Simulation summary

Ge3Si3N8 (P-6, no. 174) by DFT (PBEsol) => incompressibility 210 GPa
FeAu3F7 (Cmmm, no. 65) by PET-OMat-S (machine-learned potential) (remark: doubtful: it relaxed to a cell whose proportions differ from the given one's by over 8%) => incompressibility 15 GPa
TaRuAl (Amm2, no. 38) by PET-MAD-S 1.6 (machine-learned potential) => incompressibility 196 GPa
SrGaAlS4 (P4/nbm) by PET-OMat-S (machine-learned potential) => incompressibility 34 GPa
K2TiWN4 (I-4, no. 82) by DFT (PBEsol) => incompressibility 59 GPa
Zn3HgSe4 (Fmm2, no. 42), Amm2-type ordering by Stillinger-Weber (force field) => incompressibility 64 GPa
Mg2VO3 (P-3m1, no. 164) by PET-OMat-S (machine-learned potential) (remark: doubtful: it relaxed to a cell whose proportions differ from the given one's by over 8%) => incompressibility 147 GPa
MgGeN2 (magnesium germanium nitride) (Cm, no. 8) by r2SCAN meta-GGA => incompressibility 162 GPa